First-principles data

| crystal | symmetry | case | functional | result | experimental value |
|---|---|---|---|---|---|
| 4H-strontium manganite | P6$_{3}$/mmc, No. 194 | - | r2SCAN+U+rVV10 fit to orders, mean field | Néel temperature in the mean-field approximation from a fit to the energies of magnetic configurations 276 K | - |
| orthorhombic Fe$_{2}$NaOF$_{5}$ | Imm2, No. 44 | transition: Néel | r2SCAN+U fit to orders, mean field | Néel temperature in the mean-field approximation from a fit to the energies of magnetic configurations 929 K | - |
| gamma-sodium ferrite | - | transition: Néel | r2SCAN+U fit to orders | Néel temperature in the mean-field approximation from a fit to the energies of magnetic configurations 1155 K; Weiss temperature θ from a fit to spin-configuration energies -1219 K; width of the magnon spectrum from mapping the energies of magnetic orders onto a spin model 119 meV; spin-wave speed c from a spin model fitted to the energies of magnetic orderings 35.6 km s⁻¹ | - |
| tetragonal manganese(II) sulfide | P4$_{2}$/mnm, No. 136 | - | r2SCAN+rVV10 fit to orders, mean field | Néel temperature in the mean-field approximation from a fit to the energies of magnetic configurations 624 K | - |
| orthorhombic GdNaSiSe$_{4}$ | Pnma, No. 62 | transition: Néel | r2SCAN fit to orders | Néel temperature in the mean-field approximation from a fit to the energies of magnetic configurations 2 K; Weiss temperature θ from a fit to spin-configuration energies -3 K | - |
| MoF3 | Pm-3m | transition: Néel | r2SCAN+U fit to orders, mean field | Néel temperature in the mean-field approximation from a fit to the energies of magnetic configurations 355 K | - |
| tetragonal cobalt iodide | I$\bar{4}$2d, No. 122 | - | r2SCAN+rVV10 fit to orders, mean field | Néel temperature in the mean-field approximation from a fit to the energies of magnetic configurations 212 K | - |
| Sr2ScOsO6 | P21/c | transition: Néel | r2SCAN fit to orders | Néel temperature in the mean-field approximation from a fit to the energies of magnetic configurations 168 K; Weiss temperature θ from a fit to spin-configuration energies -492 K; width of the magnon spectrum from mapping the energies of magnetic orders onto a spin model 57 meV | - |
| tetragonal Bi$_{2}$Mn$_{2}$Sr | I4/mmm, No. 139 | transition: Néel | r2SCAN+rVV10 fit to orders | Néel temperature in the mean-field approximation from a fit to the energies of magnetic configurations 821 K; Weiss temperature θ from a fit to spin-configuration energies -1278 K; width of the magnon spectrum from mapping the energies of magnetic orders onto a spin model 94 meV; spin-wave speed c from a spin model fitted to the energies of magnetic orderings 31.8 km s⁻¹ | - |
| Ba4Zn2Fe2O9 | C2 | transition: Néel | r2SCAN fit to orders, mean field | Néel temperature in the mean-field approximation from a fit to the energies of magnetic configurations 908 K | - |
| eskolaite (chromium(III) oxide) | - | transition: Néel | r2SCAN+U fit to orders | Néel temperature in the mean-field approximation from a fit to the energies of magnetic configurations 295 K; Weiss temperature θ from a fit to spin-configuration energies -163 K; width of the magnon spectrum from mapping the energies of magnetic orders onto a spin model 59 meV; spin-wave speed c from a spin model fitted to the energies of magnetic orderings 11.8 km s⁻¹ | Curie-Weiss temperature = -493 K |
| rhombohedral lanthanum orthoferrite | - | transition: Néel | r2SCAN+U fit to orders, mean field | Néel temperature in the mean-field approximation from a fit to the energies of magnetic configurations 930 K | - |